First-principles data

Compound; Space group; System; Method; Remark; Result
orthorhombic ordered Cd₀.₇₅Zn₀.₂₅S₀.₅Te₀.₅; Cmm2; -; Stillinger-Weber (force field); -; elastic Debye temperature 249.0 K
rhombohedral InAlO₃ (112̄0) surface; R3c; 5.2 Å thick layer; PBE+D3; doubtful: it includes the strain energy of another functional's geometry; surface energy 1.46 J/m2